Task: estimate the r²SCAN+rVV10 result for Ta(NMe2)5 adsorbed on Si(111), with one CH3 on each top Si atom (not dissociated, surface concentration 0.87E14 cm-2).
Answer: adsorption-induced deformation energy of the surface 0.00 eV, molecular deformation energy on adsorption 0.06 eV, E_int between the deformed adsorbate and surface -0.64 eV and nonlocal vdW term of the adsorption energy -0.53 eV

Task: estimate the r²SCAN+rVV10 result for RuO4 adsorbed on fluorinated monoclinic HfO2(001), with 7.6 bridging F per nm² (coverage 0.95 per nm², intact) (remark: one of several forms of this termination; the surface is metastable, as it has a lower form).
Answer: adsorption-induced deformation energy of the surface 0.15 eV, molecular deformation energy on adsorption 0.05 eV, E_int between the deformed adsorbate and surface -1.05 eV, nonlocal vdW term of the adsorption energy -0.31 eV, change in zero-point energy upon adsorption 0.02 eV and highest adsorbate harmonic frequency 995 cm^-1

Task: estimate the r²SCAN+rVV10 result for TiCp2Me2 adsorbed on α-cristobalite SiO2(101) with 4.9 single silanols per nm² (not dissociated, surface concentration 0.61E14 cm-2).
Answer: adsorption-induced deformation energy of the surface 0.13 eV, molecular deformation energy on adsorption 0.01 eV, E_int between the deformed adsorbate and surface -0.97 eV and nonlocal vdW term of the adsorption energy -0.46 eV

Task: estimate the r²SCAN+rVV10 result for atomic F adsorbed on fluorinated α-Al2O3(1-102), with 8.2 terminal F and 8.2 bridging F per nm² (adsorbate density 0.82 nm^-2) (remark: the gap nearly closes, so it's sensitive to the cell and method; the clean slab may have lower forms; the surface is metastable, as it has a lower form; a bond of the surface opens).
Answer: adsorption-induced deformation energy of the surface 2.63 eV, E_int between the deformed adsorbate and surface -5.02 eV, nonlocal vdW term of the adsorption energy -0.01 eV, change in zero-point energy upon adsorption 0.06 eV and highest adsorbate harmonic frequency 881 cm^-1